Computed values

crystal & system & theory & remark & result \\
\hline
two-atom system of uncharged Cu and Hg in free space & lowest electronic state found, head-on collision, by centre-of-mass energy & scalar-relativistic PBE0 & not checked against measurements & r_min at 1000 eV 0.666 Å; r_min at 3000 eV 0.4903 Å \\
two-atom system of uncharged Fe and Ni in free space & lowest electronic state found, head-on collision, by centre-of-mass energy & scalar-relativistic r2SCAN & not checked against measurements & r_min at 1000 eV 0.521 Å; r_min at 3000 eV 0.3694 Å \\
an isolated pair of neutral B and Y atoms & lowest electronic state found, head-on collision, by centre-of-mass energy & scalar-relativistic LDA & not checked against measurements & r_min at 1000 eV 0.3734 Å; r_min at 3000 eV 0.227 Å \\
two-atom system of uncharged S and Se in free space & lowest electronic state found, head-on collision, by centre-of-mass energy & scalar-relativistic PBE0 & not checked against measurements & r_min at 1000 eV 0.514 Å; r_min at 3000 eV 0.3391 Å \\
two-atom system of uncharged Cu and Cs in free space & lowest electronic state found, head-on collision, by centre-of-mass energy & scalar-relativistic PBE0 & not checked against measurements & r_min at 1 eV 2.051 Å; r_min at 3 eV 1.885 Å; r_min at 10 eV 1.635 Å; r_min at 30 eV 1.381 Å; r_min at 100 eV 1.105 Å; r_min at 300 eV 0.876 Å \\
two-atom system of uncharged He and Pd in free space & lowest electronic state found, head-on collision, by centre-of-mass energy & scalar-relativistic CCSD(T) & not checked against measurements & r_min at 1 eV 1.472 Å; r_min at 3 eV 1.287 Å; r_min at 10 eV 1.067 Å; r_min at 30 eV 0.852 Å; r_min at 100 eV 0.621 Å; r_min at 300 eV 0.4404 Å \\
two-atom system of uncharged Ba and W in free space & lowest electronic state found, head-on collision, by centre-of-mass energy & scalar-relativistic MP2 & not checked against measurements; lacks spin-orbit coupling, which matters here & r_min at 10 eV 1.760 Å; r_min at 30 eV 1.544 Å; r_min at 100 eV 1.268 Å \\
two-atom system of uncharged As and Pd in free space & lowest electronic state found, head-on collision, by centre-of-mass energy & scalar-relativistic r2SCAN & not checked against measurements & r_min at 1000 eV 0.633 Å; r_min at 3000 eV 0.4578 Å \\
an isolated pair of neutral Ba and Lu atoms & lowest electronic state found, head-on collision, by centre-of-mass energy & scalar-relativistic Hartree-Fock & not checked against measurements & r_min at 1000 eV 0.748 Å; r_min at 3000 eV 0.551 Å \\
an isolated pair of neutral Zr and Sn atoms & lowest electronic state found, head-on collision, by centre-of-mass energy & scalar-relativistic ωB97M-V & not checked against measurements & r_min at 1000 eV 0.699 Å; r_min at 3000 eV 0.4937 Å \\
two-atom system of uncharged Sr and Ru in free space & lowest electronic state found, head-on collision, by centre-of-mass energy & scalar-relativistic r2SCAN & not checked against measurements & r_min at 1 eV 1.827 Å; r_min at 3 eV 1.728 Å; r_min at 10 eV 1.562 Å; r_min at 30 eV 1.369 Å; r_min at 100 eV 1.127 Å; r_min at 300 eV 0.905 Å \\
two-atom system of uncharged Be and Ni in free space & lowest electronic state found, head-on collision, by centre-of-mass energy & scalar-relativistic ωB97M-V & not checked against measurements & r_min at 1 eV 1.395 Å; r_min at 3 eV 1.271 Å; r_min at 10 eV 1.071 Å; r_min at 30 eV 0.867 Å; r_min at 100 eV 0.654 Å; r_min at 300 eV 0.4663 Å \\
two-atom system of uncharged Si and Rh in free space & lowest electronic state found, head-on collision, by centre-of-mass energy & scalar-relativistic PBE0 & not checked against measurements & r_min at 1000 eV 0.528 Å; r_min at 3000 eV 0.3579 Å \\
two-atom system of uncharged O and Nb in free space & lowest electronic state found, head-on collision, by centre-of-mass energy & scalar-relativistic r2SCAN & not checked against measurements & r_min at 1000 eV 0.4348 Å; r_min at 3000 eV 0.2836 Å \\
two-atom system of uncharged H and Ni in free space & lowest electronic state found, head-on collision, by centre-of-mass energy & scalar-relativistic PBE0 & not checked against measurements & r_min at 1 eV 0.980 Å; r_min at 3 eV 0.911 Å; r_min at 10 eV 0.771 Å; r_min at 30 eV 0.600 Å; r_min at 100 eV 0.4193 Å; r_min at 300 eV 0.2813 Å \\
two-atom system of uncharged Na and Cs in free space & lowest electronic state found, head-on collision, by centre-of-mass energy & scalar-relativistic PBE0 & not checked against measurements & r_min at 1 eV 2.468 Å; r_min at 3 eV 2.119 Å; r_min at 10 eV 1.729 Å; r_min at 30 eV 1.378 Å; r_min at 100 eV 1.022 Å; r_min at 300 eV 0.772 Å \\
two-atom system of uncharged Te and Hg in free space & lowest electronic state found, head-on collision, by centre-of-mass energy & scalar-relativistic Hartree-Fock & not checked against measurements & r_min at 1 eV 2.399 Å; r_min at 3 eV 2.145 Å; r_min at 10 eV 1.847 Å; r_min at 30 eV 1.580 Å; r_min at 100 eV 1.292 Å; r_min at 300 eV 1.042 Å \\
two-atom system of uncharged Ga and W in free space & lowest electronic state found, head-on collision, by centre-of-mass energy & scalar-relativistic MP2 & not checked against measurements; lacks spin-orbit coupling, which matters here; less sure, as one determinant describes the pair poorly & r_min at 10 eV 1.623 Å \\
two-atom system of uncharged Ti and Te in free space & lowest electronic state found, head-on collision, by centre-of-mass energy & scalar-relativistic Hartree-Fock & not checked against measurements & r_min at 1 eV 2.066 Å; r_min at 3 eV 1.973 Å; r_min at 10 eV 1.744 Å; r_min at 30 eV 1.471 Å; r_min at 100 eV 1.152 Å; r_min at 300 eV 0.869 Å \\
two-atom system of uncharged F and Bi in free space & lowest electronic state found, head-on collision, by centre-of-mass energy & scalar-relativistic ωB97M-V & not checked against measurements; lacks spin-orbit coupling, which matters here & r_min at 1 eV 1.562 Å; r_min at 3 eV 1.509 Å; r_min at 10 eV 1.389 Å; r_min at 30 eV 1.219 Å; r_min at 100 eV 0.987 Å \\
two-atom system of uncharged Cd and Cs in free space & lowest electronic state found, head-on collision, by centre-of-mass energy & scalar-relativistic LDA & not checked against measurements & r_min at 1000 eV 0.732 Å; r_min at 3000 eV 0.529 Å \\
an isolated pair of neutral C and Mo atoms & lowest electronic state found, head-on collision, by centre-of-mass energy & scalar-relativistic r2SCAN & not checked against measurements & r_min at 1 eV 1.297 Å; r_min at 3 eV 1.253 Å; r_min at 10 eV 1.153 Å; r_min at 30 eV 1.007 Å; r_min at 100 eV 0.808 Å; r_min at 300 eV 0.606 Å \\
two-atom system of uncharged Ni and Sn in free space & lowest electronic state found, head-on collision, by centre-of-mass energy & scalar-relativistic PBE0 & not checked against measurements & r_min at 1 eV 1.840 Å; r_min at 3 eV 1.743 Å; r_min at 10 eV 1.568 Å; r_min at 30 eV 1.352 Å; r_min at 100 eV 1.096 Å; r_min at 300 eV 0.858 Å \\
an isolated pair of neutral B and Kr atoms & lowest electronic state found, head-on collision, by centre-of-mass energy & scalar-relativistic ωB97M-V & not checked against measurements & r_min at 1000 eV 0.3647 Å; r_min at 3000 eV 0.2177 Å \\